[MS0] gahnite (zinc aluminate), lead incorporated on the zinc sublattice, substitution level 1/4 (remark: doubtful: it includes the strain energy of another functional's geometry): ΔE_sub = 4.02 eV
[DFT-PBEsol] hexagonal WC in P-6m2, Ti substituting for W, 1 in 18: ΔE_sub = 0.23 eV
[DFT-HSE06] trigonal GdIrIn in #157, nickel incorporated on the iridium sublattice (next to 6 Gd and 3 In), substitution level 1/9 (remark: doubtful: it includes the strain energy of another functional's geometry): ΔE_sub = 0.78 eV
[PBEsol+D3(BJ)] rhombohedral SrMg₂Zn₂Ge₂ in #166, antimony incorporated on the germanium sublattice, substitution level 1/8 (remark: doubtful: it includes the strain energy of another functional's geometry): ΔE_sub = 0.33 eV